Computed values

With DFT-HSE06, we obtain for the V<sub>Si</sub>–Ge<sub>Si</sub> center in diamond cubic silicon (charge -1, spin 3/2, about C3v symmetry, nucleus: Si with 4 Si at 2.36 to 2.37 Å, 3.94 Å from the atom with the most spin, mean of 3 alike) (remark: the ground state is unsure) an atomic spin population (Voronoi partitioning) of 0.034 electrons, a s contribution to the site's PAW-sphere spin magnetisation of 0.003 electrons, a site-projected net spin of p character (PAW sphere) of 0.012 electrons and a d contribution to the site's PAW-sphere spin magnetisation of 0.001 electrons.